Computed values

* monoclinic ZnGaInO4 [P2/m], complex of a Zn-site vacancy and a Mg atom occupying a Zn lattice site (V_Zn–Mg_Zn), long-range-ordered alloy: r2SCAN meta-GGA E_bind for Mg_Zn^{×} + V_Zn′′ ⇌ (Mg_Zn–V_Zn)′′ (> 0 is attractive) 0.05 eV
* baddeleyite-type HfO2, complex of H at an interstitial site and a Nb atom occupying a Hf lattice site (H_i–Nb_Hf): HSE06 hybrid DFT E_bind for Fermi level at the host's own trapped hole's level (> 0 is attractive) -0.15 eV, E_bind for Fermi level in the middle of the gap (> 0 is attractive) -0.15 eV, E_bind for Fermi level at the conduction band minimum (> 0 is attractive) -0.12 eV, E_bind for neutral defects (> 0 is attractive) 1.96 eV
* GaN, complex of interstitial Ga and a Mn atom occupying a Ga lattice site (Ga_i–Mn_Ga): r2SCAN meta-GGA (remark: Mn_Ga–Ga_i(+1) has rearranged away from the named sites) E_bind for Mn_Ga′ + Ga_i^{••} ⇌ (Mn_Ga–Ga_i)^{•} (> 0 is attractive) 3.25 eV
* corundum (Al2O3), complex of an Al-site vacancy and a La atom occupying an Al lattice site (V_Al–La_Al): r2SCAN meta-GGA (remark: La_Al–v_Al(0) can rearrange into a lower defect; the host may rearrange around La_Al–v_Al(0); La_Al–v_Al can rearrange into a lower defect; v_Al can rearrange into a lower defect) E_bind for La_Al^{×} + V_Al^{×} ⇌ (La_Al–V_Al)^{×} (> 0 is attractive) 2.12 eV
* diamond cubic Si [Fd-3m], Zn on Si's site next to interstitial Cu: HSE06 hybrid DFT E_bind for Fermi level at the valence band maximum (> 0 is attractive) 0.75 eV, E_bind for Fermi level in the middle of the gap (> 0 is attractive) 1.22 eV, E_bind for Fermi level at the conduction band minimum (> 0 is attractive) 1.17 eV, E_bind for neutral defects (> 0 is attractive) 1.73 eV
* CaF2 [Fm-3m], O on F's site next to Y on Ca's site: HSE06 hybrid DFT E_bind for Fermi level in the middle of the gap (> 0 is attractive) 1.12 eV, E_bind for neutral defects (> 0 is attractive) 5.81 eV
* zinc-blende GaAs [F-43m], N on As's site next to Te on As's site: HSE06 hybrid DFT E_bind for Fermi level at the valence band maximum (> 0 is attractive) 0.07 eV, E_bind for Fermi level in the middle of the gap (> 0 is attractive) 0.07 eV, E_bind for Fermi level at the conduction band minimum (> 0 is attractive) 0.07 eV, E_bind for neutral defects (> 0 is attractive) 0.07 eV
* baddeleyite (ZrO2), complex of a Ge atom occupying a Zr lattice site and a C atom occupying an O lattice site (Ge_Zr–C_O): PBE0 E_bind for C_O^{••} + Ge_Zr^{×} ⇌ (C_O–Ge_Zr)^{••} (> 0 is attractive) 3.03 eV, E_bind for C_O′′ + Ge_Zr^{×} ⇌ (C_O–Ge_Zr)′′ (> 0 is attractive) 1.45 eV
* quartz (SiO2) [P3221], complex of interstitial O and a P atom occupying a Si lattice site (O_i–P_Si): HSE06 hybrid DFT E_bind for Fermi level at the valence band maximum (> 0 is attractive) -0.98 eV, E_bind for Fermi level in the middle of the gap (> 0 is attractive) 1.96 eV, E_bind for neutral defects (> 0 is attractive) 3.78 eV
* rutile TiO2, titanium–oxygen divacancy (V_Ti–V_O): r2SCAN meta-GGA (remark: sensitive to the host's soft mode) E_bind for V_O^{••} + V_Ti′′′′ ⇌ (V_O–V_Ti)′′ (> 0 is attractive) 0.98 eV
* zinc-blende SiC, complex of a P atom occupying a Si lattice site and an O atom occupying a C lattice site (P_Si–O_C): r2SCAN meta-GGA E_bind for O_C^{••} + P_Si^{•} ⇌ (O_C–P_Si)^{•••} (> 0 is attractive) -1.55 eV, E_bind for O_C^{•} + P_Si^{•} ⇌ (O_C–P_Si)^{••} (> 0 is attractive) -0.07 eV, E_bind for O_C^{×} + P_Si^{•} ⇌ (O_C–P_Si)^{•} (> 0 is attractive) 0.98 eV
* Si2N2O [Cmc21], B on Si's site next to O on N's site: r2SCAN meta-GGA E_bind for B_Si′ + O_N^{•} ⇌ (B_Si–O_N)^{×} (> 0 is attractive) 2.02 eV, E_bind for B_Si′ + O_N′ ⇌ (B_Si–O_N)′′ (> 0 is attractive) -0.37 eV